| crystal | symmetry | method | remark | enthalpy of mixing ΔH_mix from the P63mc end members SiC and SiGe [meV atom⁻¹] |
|---|---|---|---|---|
| Si4GeC3 | P3m1 | DFT-PBE | doubtful: it includes the strain energy of another functional's geometry | 238.5 |
| Si₂GeC | P6₃mc | AM05 | doubtful: it includes the strain energy of another functional's geometry | 469.1 |